Simulation summary

1. GdAu2(SO4)4 in C2/m: DFT (r2SCAN) magnetisation 0.29 T
2. strontium copper borate in I-42m: DFT (r2SCAN) bulk modulus 79 GPa
3. Ti3TaGa2N2 in P3m1: DFT (r2SCAN) shear modulus 115 GPa, Young's modulus 286 GPa, Poisson ratio 0.24, density 7.80 g/cm³, hydrostatic bulk modulus 186 GPa, universal anisotropy index 0.09
4. CdRh2S4 in Fd-3m: DFT (r2SCAN) formation energy -0.69 eV/atom
5. ZrTiO4 in P2/c: DFT (r2SCAN) electron density of states mass 4.2 m_e, effective density of conduction states at 300 K 2.2e+20 per cm³, distance to the next conduction band 0.00 eV, hole mass 2.3 m_e, hole density of states mass 3.4 m_e, effective density of valence states at 300 K 1.6e+20 per cm³
6. Mn15Co4Ga in P4/mmm: DFT (r2SCAN) magnetisation 1.02 T, spin polarisation at Fermi level 18 %
7. RbLi2PbF5 in P4/mmm: r2SCAN shifted to the HSE06 gap+SOC refractive index at long wavelengths 1.62, electronic permittivity 2.63, refractive index at 589 nm 1.64, birefringence at long wavelengths 0.003, birefringence at 589 nm 0.000, Abbe number 40
8. InTe5 in Cm: r2SCAN+rVV10 interband ε2 (0.5 eV) 40, interband ε2 (0.75 eV) 36, interband ε2 (1 eV) 73, interband ε2 (1.25 eV) 67, interband ε2 (1.5 eV) 47, interband ε2 (2 eV) 26
9. RbAu2F7 in C2/c: DFT (r2SCAN) electrons per atom (filled shells, Rb 4p) 6.0, band centre from the valence band top (filled shells, Rb 4p) -7.34 eV, electrons per atom (filled shells, Au 5d) 8.6, band centre from the valence band top (filled shells, Au 5d) -2.85 eV, electrons per atom (filled shells, F 2p) 5.6, band centre from the valence band top (filled shells, F 2p) -2.84 eV
10. Sr2ZnIn7 in P-4m2: DFT (r2SCAN) states at the Fermi level 0.26 per eV per atom
11. NaCa3RuO6 in R-3c: DFT (r2SCAN) mean Bader charge (Na) 0.85 e, mean Bader charge (Ca) 1.59 e, mean Bader charge (Ru) 2.02 e, mean Bader charge (O) -1.27 e
12. Sr2Ca6Ru in Fm-3m: DFT (r2SCAN) nearest neighbours (Ca–Ru) 2.75 Å, nearest neighbours (Sr–Ca) 4.05 Å